DFT results

1. Co3Ni3C [#164]: DFT (r2SCAN) (remark: the magnetic order is undecided) largest atomic moment 2.00 μB, magnetisation 1.20 T, size of the spin polarisation at Fermi level 69 %, lead of parallel spins over the best other order 1 meV per magnetic atom
2. Ti2Co3CuGa2 [Pn-3m]: DFT (PBEsol) largest atomic moment 0.52 μB, magnetisation 0.15 T, size of the spin polarisation at Fermi level 30 %, lead of parallel spins over the best other order 10 meV per magnetic atom